Relaxed structures from a DFT study of these cases:
- C on O's site with added H near the interface of amorphous Al2O3 on β-Ga2O3(-201)
- C on O's site near the interface of amorphous Al2O3 on β-Ga2O3(-201)

They can include metastable forms and reference structures, such as a clean host or a free molecule. Learned potentials proposed many of the starting structures, and made any amorphous part.

A periodic cell (Al48Ga60O162), relaxed in r2SCAN:
270
Lattice="10.5862 0 0 0.3246 10.5813 0 0 0 25.3893" pbc="T T T"
Al 0.497 9.941 0.026
Ga 5.991 8.682 0.126
Ga 3.714 6.654 0.238
Ga 9.907 2.258 0.328
Ga 7.844 0.145 0.394
Ga 1.735 4.222 0.47
O 5.477 6.941 0.806
O 3.413 4.856 0.856
O 7.644 9.072 1.025
O 1.012 2.656 1.087
O 0.436 5.494 1.091
O 4.804 9.956 1.105
O 9.617 0.467 1.165
O 3.92 1.915 1.239
O 6.232 4.021 1.166
O 8.424 6.12 1.159
O 6.683 1.437 1.258
O 2.638 7.693 1.296
O 10.515 8.491 1.315
O 1.877 10.43 1.317
O 8.833 3.386 1.394
Ga 6.483 5.875 2.029
Ga 4.373 3.754 2.1
Ga 2.102 1.594 2.233
Ga 8.718 8.023 2.185
Ga 3.241 9.277 2.168
Ga 1.064 7.188 2.256
Ga 5.094 0.789 2.417
Ga 7.295 2.893 2.477
Ga 9.403 4.945 2.488
Ga 10.859 10.112 2.623
O 2.783 3.202 3.172
O 4.968 5.303 3.151
O 7.149 7.358 3.16
O 3.336 0.383 3.297
O 5.526 2.521 3.336
O 9.912 6.716 3.263
O 7.687 4.634 3.359
O 2.092 6.028 3.435
O 4.309 8.186 3.421
O 1.504 8.834 3.412
O 0.648 1.07 3.494
O 9.28 9.446 3.46
O 6.476 10.251 3.51
O 8.347 1.763 3.598
O 10.54 3.922 3.572
Ga 3.804 6.494 3.961
Ga 6.008 8.531 4.018
Ga 1.678 4.354 4.075
Ga 7.812 0.1 4.158
Ga 10.029 2.258 4.156
Ga 9.745 6.897 5.132
Ga 3.185 0.532 5.154
Ga 5.372 2.657 5.193
Ga 7.554 4.778 5.207
Ga 1.371 8.97 5.249
O 4.887 0.968 5.715
O 7.068 3.091 5.75
O 9.259 5.219 5.726
O 0.84 7.293 5.741
O 3.058 9.444 5.752
O 4.215 3.85 5.94
O 1.488 4.498 5.936
O 6.4 5.971 5.945
O 3.662 6.615 5.867
O 8.595 8.067 5.95
O 5.856 8.716 5.899
O 7.677 0.269 5.997
O 2.052 1.727 5.964
O 9.863 2.401 6
O 10.78 10.181 5.984
Ga 4.844 5.39 6.945
Ga 1.889 6.243 6.949
Ga 4.088 8.359 6.938
Ga 0.49 1.149 6.993
Ga 8.092 2.039 7.014
Ga 2.669 3.261 6.978
Ga 10.277 4.155 6.986
Ga 7.039 7.499 6.964
Ga 9.217 9.604 6.991
Ga 6.242 10.492 6.972
O 9.295 0.792 8.008
O 6.53 1.455 8.009
O 0.902 2.916 7.994
O 8.713 3.585 8.013
O 3.092 5.033 7.982
O 0.337 5.673 8.005
O 5.261 7.131 7.978
O 2.513 7.789 7.955
O 7.439 9.239 7.993
O 4.702 9.9 7.977
O 1.529 0.078 8.215
O 3.709 2.201 8.212
O 5.875 4.33 8.218
O 8.064 6.431 8.217
O 10.253 8.536 8.214
Ga 3.228 0.514 8.763
Ga 5.389 2.655 8.8
Ga 7.559 4.77 8.814
Ga 9.758 6.862 8.782
Ga 1.366 8.974 8.762
Ga 2.942 5.168 9.842
Ga 5.129 7.267 9.843
Ga 9.145 0.937 9.863
Ga 0.74 3.07 9.851
Ga 7.302 9.381 9.856
O 0.26 1.382 10.399
O 2.445 3.491 10.402
O 4.625 5.604 10.445
O 6.817 7.7 10.426
O 8.993 9.829 10.41
O 5.81 0.008 10.604
O 3.086 0.655 10.62
O 7.974 2.135 10.63
O 10.136 4.265 10.589
O 9.619 7.021 10.647
O 3.962 8.467 10.593
O 1.214 9.113 10.618
O 5.248 2.793 10.665
O 7.411 4.914 10.682
O 1.79 6.354 10.658
Ga 1.307 0.298 11.612
Ga 0.181 5.792 11.641
Ga 2.41 7.909 11.637
Ga 4.6 9.994 11.628
Ga 6.426 1.541 11.658
Ga 3.487 2.419 11.653
Ga 8.605 3.679 11.66
Ga 5.649 4.546 11.724
Ga 7.822 6.656 11.723
Ga 10.033 8.758 11.658
O 1.938 1.825 12.617
O 10.657 10.308 12.61
O 4.685 1.186 12.718
O 4.061 3.981 12.678
O 6.263 6.08 12.736
O 8.478 8.194 12.67
O 2.832 9.629 12.653
O 7.461 0.453 12.827
O 9.65 2.596 12.813
O 6.866 3.323 12.769
O 1.189 4.684 12.784
O 9.051 5.444 12.761
O 0.645 7.56 12.766
O 5.637 8.916 12.839
O 3.42 6.897 12.933
Ga 9.159 0.913 13.335
Ga 2.845 5.211 13.31
Ga 0.764 3.003 13.368
Ga 7.316 9.367 13.441
Ga 5.113 7.291 13.515
Al 2.751 9.732 14.425
Al 4.621 1.206 14.53
Al 6.838 3.385 14.581
Al 9.068 5.532 14.583
Al 0.52 7.677 14.578
O 4.4 10.149 14.932
O 6.245 1.767 15.008
O 1.235 0.227 15.117
O 8.502 3.91 15.079
O 2.686 5.079 15.121
O 10.7 6.02 15.099
O 9.027 0.985 15.16
O 0.685 2.904 15.178
O 2.119 8.251 15.171
O 3.452 2.31 15.333
O 5.569 4.508 15.302
O 7.941 6.685 15.343
O 7.209 9.498 15.277
O 5.276 7.376 15.367
O 9.934 8.767 15.37
Al 3.881 3.982 15.84
Al 1.752 1.675 16.046
Al 6.376 6.085 16.01
Al 10.474 10.364 16.13
Al 7.238 0.698 16.164
Al 9.619 2.73 16.168
Al 5.508 9.088 16.217
Al 1.314 5.263 16.385
Al 8.428 8.309 16.428
O 5.567 0.177 17.048
O 0.07 1.402 17.034
O 7.979 2.279 17.035
Al 2.294 8.387 16.996
O 10.619 4.191 17.186
O 8.714 10.195 17.214
O 1.49 6.819 17.33
O 3.906 9.098 17.28
O 3.021 4.314 17.364
O 6.747 8.122 17.382
O 6.869 5.245 17.461
O 0.942 9.48 17.484
O 2.471 1.061 17.588
O 9.3 7.191 17.714
Al 4 0.224 17.936
Al 7.17 3.265 18.307
Al 0.786 0.474 18.431
O 5.382 3.158 18.382
Al 8.185 5.943 18.367
Al 0.334 7.414 18.684
Al 4.002 4.129 18.794
Al 8.096 0.448 18.856
Al 10.338 4.135 18.92
O 8.581 4.279 18.971
Al 6.717 8.318 19.162
O 9.702 0.758 19.448
O 7.08 1.77 19.423
O 4.464 0.528 19.641
O 0.202 5.766 19.577
O 2.199 7.894 19.614
O 4.334 5.628 19.663
O 5.015 8.431 19.735
O 7.535 6.813 19.764
O 7.81 9.579 19.754
O 0.578 2.917 19.872
O 1.416 0.117 20.005
O 10.389 8.543 19.973
Al 5.408 2.156 20.123
O 3.524 3.062 20.111
Al 3.729 7.223 20.111
Al 1.374 9.08 20.831
Al 4.468 9.824 20.804
Al 0.115 1.258 20.916
Al 2.004 3.126 20.881
O 5.968 3.77 21.003
Al 9.148 9.384 21.019
Al 0.388 5.841 21.328
Al 5.104 5.314 21.352
Al 8.026 6.427 21.426
O 1.695 4.688 21.75
O 9.305 5.206 21.843
O 4.155 6.886 21.811
O 3.001 9.423 21.811
O 5.49 1.503 21.916
O 10.629 10.241 21.868
O 1.612 1.844 21.988
O 0.969 7.341 22.034
O 8.721 7.931 22.02
O 6.46 6.251 22.126
O 5.612 9.348 22.082
O 9.532 2.174 22.18
O 8.216 10.509 22.286
Al 6.228 0.108 22.718
Al 5.678 3.134 22.729
O 4.355 4.413 22.767
Al 5.528 7.671 22.827
Al 8.952 3.7 22.882
Al 9.306 0.635 23.194
Al 2.727 4.768 23.207
O 7.264 3.707 23.504
Al 3.16 9.418 23.587
Al 1.795 1.726 23.709
Al 1.042 7.367 23.765
Al 8.669 8.228 23.77
O 6.953 7.955 24.023
O 3.108 0.54 24.124
O 2.134 3.408 24.184
O 2.273 6.145 24.249
O 4.33 8.182 24.214
O 0.278 1.02 24.346
O 9.935 7 24.284
O 1.575 8.957 24.281
O 5.324 2.428 24.393
O 9.821 4.092 24.41
O 9.467 9.705 24.389
O 6.273 10.515 24.494
O 8.299 1.655 24.654
Al 4.555 0.989 25.141
Al 6.865 2.896 25.14
Al 9.629 5.601 25.312
